First-principles data

formula; symmetry; method; formation energy [eV/atom]
EuTiCr3As5; P6_3mc; r²SCAN; -0.71
GeSiS; C2/c; r²SCAN+rVV10; -0.32
BiTiSiO5; P1; r²SCAN+U+rVV10; -2.64
SrNiAlSi2; R-3m; r²SCAN; -0.55